Q: What does r²SCAN give for the (100) surface of ScSeS [P-1] (11.2 Å film)?
A: The surface energy per unit area is 0.68 J m⁻².